We ran r²SCAN on Ti4TaN4 [I4/m] and found that its states at the Fermi level per eV per atom of its element (Ti 3d) is 0.60, its states at the Fermi level per eV per atom of its element (Ta 5d) is 0.68 and its states at the Fermi level per eV per atom of its element (N 2p) is 0.086. When Ca2YSe3 [Immm] is calculated with r2SCAN+rVV10, the states at the Fermi level per eV per atom of its element (Ca 3d) is 0.28, the states at the Fermi level per eV per atom of its element (Y 4d) is 0.97 and the states at the Fermi level per eV per atom of its element (Se 4p) is 0.045. We ran r²SCAN on Ag1 In3 La2 [Cm] and found that its states at the Fermi level per eV per atom of its element (La 5d) is 1.12, its states at the Fermi level per eV per atom of its element (La 4f) is 0.084, its states at the Fermi level per eV per atom of its element (Ag 4d) is 0.050, its states at the Fermi level per eV per atom of its element (In 5s) is 0.026 and its states at the Fermi level per eV per atom of its element (In 5p) is 0.31. When Ga1 Ni1 Sn1 [F-43m] is calculated with r²SCAN, the states at the Fermi level per eV per atom of its element (Ni 3d) is 0.26, the states at the Fermi level per eV per atom of its element (Ga 4s) is 0.050, the states at the Fermi level per eV per atom of its element (Ga 4p) is 0.24, the states at the Fermi level per eV per atom of its element (Sn 5s) is 0.043 and the states at the Fermi level per eV per atom of its element (Sn 5p) is 0.29. When Ni1 Pt1 V1 [Pmmm] is calculated with r²SCAN, the states at the Fermi level per eV per atom of its element (V 3d) is 1.12, the states at the Fermi level per eV per atom of its element (Ni 3d) is 0.65 and the states at the Fermi level per eV per atom of its element (Pt 5d) is 0.26. We ran r2SCAN+rVV10 on Ce2 Se4 U1 [I-42d] and found that its states at the Fermi level per eV per atom of its element (Ce 5d) is 0.48, its states at the Fermi level per eV per atom of its element (Ce 4f) is 0.97, its states at the Fermi level per eV per atom of its element (U 6d) is 0.58, its states at the Fermi level per eV per atom of its element (U 5f) is 0.87 and its states at the Fermi level per eV per atom of its element (Se 4p) is 0.051. When YMn4Ga4Al4 [I4/mmm] is calculated with r²SCAN, the states at the Fermi level per eV per atom of its element (Y 4d) is 0.46, the states at the Fermi level per eV per atom of its element (Mn 3d) is 0.86, the states at the Fermi level per eV per atom of its element (Ga 4s) is 0.037, the states at the Fermi level per eV per atom of its element (Ga 4p) is 0.22 and the states at the Fermi level per eV per atom of its element (Al 3p) is 0.16. When monoclinic Nb6C5 [C2/m] is calculated with r²SCAN, the states at the Fermi level per eV per atom of its element (Nb 4d) is 0.55 and the states at the Fermi level per eV per atom of its element (C 2p) is 0.11. When P1 Pd2 [Pnma] is calculated with r²SCAN, the states at the Fermi level per eV per atom of its element (Pd 4d) is 0.34 and the states at the Fermi level per eV per atom of its element (P 3p) is 0.48. We ran r²SCAN on Fe7 Ni5 [Cmmm] and found that its states at the Fermi level per eV per atom of its element (Fe 3d) is 0.58 and its states at the Fermi level per eV per atom of its element (Ni 3d) is 0.59. When Cs2 Np1 Pd2 Te4 [C2/m] is calculated with r2SCAN+rVV10, the states at the Fermi level per eV per atom of its element (Pd 4d) is 0.68, the states at the Fermi level per eV per atom of its element (Np 6d) is 0.14, the states at the Fermi level per eV per atom of its element (Np 5f) is 0.77, the states at the Fermi level per eV per atom of its element (Te 5s) is 0.016 and the states at the Fermi level per eV per atom of its element (Te 5p) is 0.56. When Au1 Cu3 Y4 [Pmm2] is calculated with r²SCAN, the states at the Fermi level per eV per atom of its element (Y 4d) is 1.13, the states at the Fermi level per eV per atom of its element (Cu 3d) is 0.069 and the states at the Fermi level per eV per atom of its element (Au 5d) is 0.055.